Computed values

Task: estimate the BEEF-vdW result for orthorhombic CsRbNa4Cu2S4 (space group Cmmm) (remark: doubtful: the cell and its end members may not have kept one structure).
Answer: energy of mixing from CsNa2CuS2 and RbNa2CuS2 in the I4/mmm structure 0.818 meV/atom